Compound  System  Method  Remark  Thermodynamic threshold energy at 0 K [eV]
dissociative ionization of gaseous SnH₃(NiPr₂) by electron impact to give SnH₃, rearranged NiPr₂⁺ and 2 outgoing electrons  -  r²SCAN-D4//ωB97X-D3(BJ)  not checked against measurements  7.45
electron-impact ion-pair formation from gas-phase CF₃CH₂CH₃ giving CH₃CHCF₃⁺ and H⁻  parent molecule: 1,1,1-trifluoropropane  PBE0-D3(BJ)//ωB97X-D3(BJ)  not checked against measurements  12.42